DFT results

We ran r2SCAN+D3(BJ)-ATM on Sc4Y3N7 in No. 71 (remark: doubtful: it includes the strain energy of another functional's geometry) and found that its energy of formation is -2.10 eV/atom.

We ran PET-OMat-S (machine-learned potential) on CuSc4AlTe8 in No. 111 and found that its energy of formation is -0.74 eV/atom.

When KRbS in No. 131 is calculated with LDA (remark: doubtful: it includes the strain energy of another functional's geometry), the energy of formation is -1.13 eV/atom.

When Cs3Rb3Au4I2 in C2/m is calculated with MACE-MPA-0 (machine-learned potential), the energy of formation is -0.75 eV/atom.

When Mg3ZnS4 in No. 215 is calculated with r2SCAN+D3(BJ)-ATM, the energy of formation is -1.53 eV/atom.

When clinopyroxene magnesium metagermanate in No. 15 is calculated with rMS-RPBEl (remark: doubtful: it includes the strain energy of another functional's geometry), the energy of formation is -2.03 eV/atom. As measured, MgGeO3 (phase not stated) has a formation enthalpy of -1208.3 kJ/mol (298 K).

We ran SevenNet-0 (machine-learned potential) on GaNbF6 in No. 225 and found that its energy of formation is -2.65 eV/atom.

When SrBiBS4 in No. 12 is calculated with LDA (remark: doubtful: it includes the strain energy of another functional's geometry), the energy of formation is -0.99 eV/atom.